elementary step CHC(O)CHC(C)O* + O* → CC(O)CHC(C)O* + OH* on Mo(111)
functional: rev-vdW-DF2
remark: not checked against measurements
ΔE_rxn (species adsorbed separately): 0.72 eV

reaction SiH2Br* → SiHBr* + H* on Si-terminated ZrSi2(021) (axes c < a < b)
functional: RPBE//rev-vdW-DF2
remark: not checked against measurements
ΔE_rxn (species adsorbed separately): -0.32 eV

the reaction TiBr* + H* → Ti* + HBr* on Si-terminated C49-TiSi2(021) (axes a < c < b)
functional: optB88-vdW//rev-vdW-DF2
remark: this method puts whole depositions too far uphill
ΔE_rxn (species adsorbed separately): 2.41 eV

the reaction Zn(Me-amd)(C2H5)* → Zn(Me-amd)* + C2H5* on Ir(111), Me-amd: N,N'-dimethylacetamidinate
functional: optB88-vdW//rev-vdW-DF2
remark: this method puts whole depositions too far uphill
ΔE_rxn (species adsorbed separately): -0.46 eV

SiClCH2CHCH2* → CH2CHCH2* + SiCl* on Ni-terminated δ-Ni2Si(100) (b < a < c)
functional: optB88-vdW//rev-vdW-DF2
remark: not checked against measurements
ΔE_rxn (species adsorbed separately): 0.12 eV

CoCl2(a) + H(a) → CoCl(a) + HCl(a) on CoSi2(111) (Si-terminated)
functional: rev-vdW-DF2
remark: this method puts whole depositions too far uphill
ΔE_rxn (species adsorbed separately): 1.02 eV

a-SiO2 (4.1 OH/nm²), reaction [CHO2]* + MoCl5 → Cl* + [CHO2]MoCl4 at a full inhibitor layer of HCOOH (bound by HCOOH + OH* → CHO2* + H2O; 4.1 per nm²), less one molecule per cell,, 1.45 nm² cell
functional: optB88-vdW//r2SCAN+rVV10
remark: not checked against measurements; one patch of a glass that a learned potential made; the separated products may be too high; the slab has a lower form
energy of the separated products relative to the separated reactants: 0.25 eV

HCl* + O* → OH* + Cl* step on the Al/Co-terminated (110) facet of CoAl
functional: r2SCAN+rVV10//rev-vdW-DF2
remark: not checked against measurements; the slab's lower magnetic state isn't used
ΔE_rxn (species adsorbed separately): -1.71 eV

Si0.5Ge0.5(100)-(2×1), with one H on each dimer atom, reaction Ge-H* + SiH4 → Ge-SiH3* + H2, 1.22 nm² cell
functional: optB88-vdW//r2SCAN+rVV10
remark: not checked against measurements; one random arrangement of the alloy
ΔE_rxn (separated reactants → adsorbed products): -0.41 eV
energy of the separated products relative to the separated reactants: -0.36 eV
ΔE_des (gaseous product): 0.05 eV

reaction Co(tmeda)Cl* → CoCl* + tmeda* on Co/Si-terminated CoSi(100), tmeda: tetramethylethylenediamine
functional: optB88-vdW//rev-vdW-DF2
remark: this method puts whole depositions too far uphill
ΔE_rxn (species adsorbed separately): 0.06 eV

the reaction cyclo[C(CHCH3)CHCHCHCH]* + O* → cyclo[C(CHCH2)CHCHCHCH]* + OH* on Co(0001)
functional: rev-vdW-DF2
remark: not checked against measurements
ΔE_rxn (species adsorbed separately): -0.03 eV

step in which adsorbed Si3H8 and adsorbed Cl react to give adsorbed SiH3SiH2SiH2 and adsorbed HCl on Ni/Si-terminated NiSi(111)
functional: r2SCAN+rVV10//rev-vdW-DF2
remark: not checked against measurements
ΔE_rxn (species adsorbed separately): 0.69 eV

amorphous HfO2 with 6.7 OH per nm², reaction O-H* + MoCl5 → O-MoCl4* + HCl at a full inhibitor layer of butanethiol (bound by BuSH + OH* → C4H9S* + H2O; 3.3 per nm²), 1.19 nm² cell
functional: rev-vdW-DF2//r2SCAN+rVV10
remark: not checked against measurements; one patch of a glass that a learned potential made
energy of the separated products relative to the separated reactants: 0.44 eV

elementary step H2O* + I* → HI* + OH* on W(110)
functional: r2SCAN+rVV10//rev-vdW-DF2
remark: not checked against measurements
ΔE_rxn (species adsorbed separately): 1.13 eV

OH-covered Cu2O(100) (5.6 bridging OH per nm²), a model for native Cu oxide, reaction aniline → NHPh* + H* (by N-H scission), 1.43 nm² cell
functional: rev-vdW-DF2//r2SCAN+rVV10
remark: not checked against measurements
ΔE_rxn (separated reactants → adsorbed products): -0.72 eV

reaction Ni(dmap)* → Ni* + dmap* on Si-terminated NiSi2(111), dmap: 1-dimethylamino-2-propoxide
functional: optB88-vdW//rev-vdW-DF2
remark: this method puts whole depositions too far uphill
ΔE_rxn (species adsorbed separately): 0.18 eV

reaction Ti(N(CH3)2)2(NH2)Cl* → Ti(N(CH3)2)2(NH2)* + Cl* on N/Ti-terminated TiN(100)
functional: r2SCAN+rVV10//rev-vdW-DF2
remark: this method puts whole depositions too far uphill
ΔE_rxn (species adsorbed separately): 1.21 eV

reaction CO* → C* + O* on Sc/Si-terminated ScSi(010) (axes c < a < b)
functional: RPBE//rev-vdW-DF2
remark: not checked against measurements; the program warned about an electronic state
ΔE_rxn (species adsorbed separately): -0.20 eV

amorphous Al2O3 with 7.2 OH per nm², reaction O-H* + MoO2Cl2 → O-MoO2Cl* + HCl at a full inhibitor layer of ethanethiol (bound by EtSH + OH* → C2H5S* + H2O; 4.5 per nm²), 1.11 nm² cell
functional: HSE06-D3(BJ)//r2SCAN+rVV10
remark: not checked against measurements; one patch of a glass that a learned potential made; the separated products may be too high; the slab has a lower form
energy of the separated products relative to the separated reactants: -0.16 eV

SiCl2OC(CH3)(CHC(CH3)(O))(a) fragmentation to acac(a) + SiCl2(a) on (110)-oriented CsCl-type RuSi with Ru and Si in the terminating layer, acac: acetylacetonate
functional: rev-vdW-DF2
remark: not checked against measurements
ΔE_rxn (species adsorbed separately): 0.64 eV

4H-SiC(11-20) that is otherwise covered with H, reaction Cl* + H* → HCl(g) (recombinative desorption) at two bonded surface atoms (Si-Cl and C-H), 1.07 nm² cell
functional: RPBE//r2SCAN+rVV10
remark: not checked against measurements
reaction energy to the separated products: 3.26 eV

otherwise clean Ge(001)-2×1, strained by −3.0% in its plane, reaction Cl* + H* → HCl(g) (recombinative desorption) at neighbouring atoms of two dimers in one row (Ge-Cl and Ge-H), 2.41 nm² cell
functional: rev-vdW-DF2//r2SCAN+rVV10
remark: not checked against measurements; a state with two lone dangling bonds may have a lower, spin-polarized form
reaction energy to the separated products: 1.39 eV
energy of reaction to the adsorbed products (desorption not included): 1.06 eV
desorption energy of the volatile product: 0.34 eV

fluorinated (10-10)-oriented wurtzite ZnO, fluorine areal density 11.9×10¹⁴ cm⁻², ligand transfer F* + Zn(CH3)2 → CH3* + ZnF(CH3), which hands CH3 to a top Zn atom (originally bonded to 4 F and 1 O), 1.34 nm² cell
functional: RPBE//r2SCAN+rVV10
remark: not checked against measurements; other bonds change too; the surface is metastable, as it has a lower form
net reaction energy including product desorption, relative to the separated reactants: 0.57 eV
reaction energy to the adsorbed products, referenced to the separated reactants, excluding desorption: 0.45 eV
energy to desorb the gaseous product: 0.12 eV

a-Si3N4 with 4.3 NH2/nm² and 4.3 NH/nm², reaction N-H* + MoOF4 → N-MoOF3* + HF at a full inhibitor layer of acetic acid (bound by AcOH + NH2* → C2H3O2* + NH3; 4.3 per nm²), 1.16 nm² cell
functional: HSE06-D3(BJ)//r2SCAN+rVV10
remark: not checked against measurements; its edge-sharing tetrahedra may be unusually reactive; one patch of a glass that a learned potential made; the slab has a lower form
ΔE_rxn (separated reactants → adsorbed products): -0.73 eV
energy of the separated products relative to the separated reactants: -0.23 eV

SiH2Br(ads) → SiH2(ads) + Br(ads) on Si-terminated tetragonal MoSi2(112)
functional: RPBE//rev-vdW-DF2
remark: not checked against measurements
ΔE_rxn (species adsorbed separately): -0.37 eV

B-doped silica glass with B/Si = 4/15 (simulated as Si30B8O72), reaction B-O + NH3 → B-NH2 + H-O of one molecule with one B-O bond, at one 1.36 Å bond picked for a low transition state, with the attacked B bonded to 3 O, and the leaving O to 1 B and 1 Si at an angle of 141° to the bond
functional: r2SCAN+rVV10
remark: this method missed its lab check on reaction energies; the glass is a bond-switching model
energy change on reaction, starting from the free gas and the gas-free glass (negative when favoured): -0.34 eV

clean Si(001)-2×1, reaction SiCl2(g) → SiCl2* (addition to dangling bonds; the Si atom bridges the two sites) at the two atoms of one dimer (bare Si and bare Si), 2.36 nm² cell
functional: r2SCAN+rVV10
remark: not checked against measurements
energy of the product relative to the separated reactants: -2.67 eV

clean (111) facet of Pt, reaction MoO2Cl2 → MoO2Cl* + Cl* at a full inhibitor layer of ethanol (bound by EtOH → C2H5O* + ½ H2; 4.2 per nm²), less one molecule per cell,, 1.67 nm² cell
functional: rev-vdW-DF2//r2SCAN+rVV10
remark: not checked against measurements
ΔE_rxn (separated reactants → adsorbed products): -0.81 eV

the reaction C2H4* → CH2CH* + H* on Si-terminated tetragonal WSi2(112)
functional: optB88-vdW//rev-vdW-DF2
remark: not checked against measurements
ΔE_rxn (species adsorbed separately): 0.10 eV

CHOH(a) → HCO(a) + H(a) on the Ru(10-15) facet
functional: optB88-vdW//rev-vdW-DF2
remark: not checked against measurements
ΔE_rxn (species adsorbed separately): -0.75 eV

CH3N(ads) → CH2N(ads) + H(ads) on IrAl(110) with mixed Al/Ir termination
functional: r2SCAN+rVV10//rev-vdW-DF2
remark: not checked against measurements
ΔE_rxn (species adsorbed separately): -0.39 eV

the reaction CH3O* → HCHO* + H* on Al/Ni-terminated NiAl(110)
functional: r2SCAN+rVV10//rev-vdW-DF2
remark: not checked against measurements
ΔE_rxn (species adsorbed separately): 0.53 eV